Simulation summary

## Ag₂InSn (space group Amm2, #38)
SevenNet-l3i5 (machine-learned potential) results
volume: 22.4 Å³/atom

## Pb3S2Se (space group C2/c)
LDA results
volume: 26.0 Å³/atom

## ordered Sn₀.₅Si₂.₅C (space group Amm2, #38)
r2SCAN results
volume: 15.9 Å³/atom

## Mn₃Co (space group Pm3̄m, #221)
PBEsol results
remark: doubtful
volume: 10.2 Å³/atom

## NaTi₂BiO₆ (space group R3, #146)
PBEsol results
volume: 11.6 Å³/atom

## ordered In₀.₂₅Ga₀.₇₅P (space group P3m1, #156), (101̄0) biaxial strain, ε = -3.6%
HSE06 results
volume: 20.6 Å³/atom

## CaPtPb2O6 (space group Cmmm), +4.5% uniaxial strain along [100]
HSE06 results
volume: 14.1 Å³/atom

## Mg₇Se₂Te₅ (space group R3m, #160)
HSE06 results
volume: 31.5 Å³/atom